Simulation summary

Task: estimate the PBEsol + non-self-consistent spin-orbit coupling on rescaled r2SCAN geometries result for a free-standing 0.47 nm diameter [100] nanowire of OsSi (osmium monosilicide) [Pm-3m] (longitudinal transport at 300 K, one 4-atom Os2Si2 unit per period) (remark: not checked against measurements; run without spin, though it may be magnetic).
Answer: Sharvin conductance 3.33 G₀, ballistic conductance normalised to cross-sectional area 1.49 ×10¹⁵ S/m², (G_bal/A)/(G_bal/A)_bulk 4.21 and fraction of bulk conductivity at the same constant scattering time 2.16

Q: What does DFT (r2SCAN) give for a free-standing 2.03 nm diameter [100] nanowire of TiSi2 (titanium disilicide) [Fddd] (a shortest and c longest, Ti37Si74 per period, 111 atoms in total, 300 K, current parallel to the wire) (remark: not checked against measurements)?
A: The ballistic conductance for a Fermi level shift of -0.2 eV is 22.4 G₀, the ballistic conductance for a Fermi level shift of -0.1 eV is 21.4 G₀, the ballistic conductance for a Fermi level shift of +0.1 eV is 20.4 G₀ and the ballistic conductance for a Fermi level shift of +0.2 eV is 19.5 G₀.

Task: estimate the RPBE on rescaled r2SCAN geometries result for a free-standing 1.27 nm diameter [110] nanowire of TaC (tantalum(IV) carbide) [Fm-3m] (longitudinal transport at 300 K, one 36-atom Ta18C18 unit per period) (remark: not checked against measurements; functionals differ widely on its moments; its moments gain little, and may vanish with more k-points; another spin state competes).
Answer: ballistic conductance for a Fermi level shift of -0.2 eV 7.80 G₀, ballistic conductance for a Fermi level shift of -0.1 eV 8.49 G₀, ballistic conductance for a Fermi level shift of +0.1 eV 5.85 G₀ and ballistic conductance for a Fermi level shift of +0.2 eV 6.68 G₀

Q: What does PBEsol on rescaled r2SCAN geometries give for a free-standing 1.25 nm diameter [0001] nanowire of Pt-Al compound Pt2Al3 [P-3m1] (longitudinal transport at 300 K, one 40-atom Al24Pt16 unit per period) (remark: not checked against measurements)?
A: The ballistic conductance for a Fermi level shift of -0.2 eV is 8.32 G₀, the ballistic conductance for a Fermi level shift of -0.1 eV is 7.11 G₀, the ballistic conductance for a Fermi level shift of +0.1 eV is 7.88 G₀ and the ballistic conductance for a Fermi level shift of +0.2 eV is 7.07 G₀.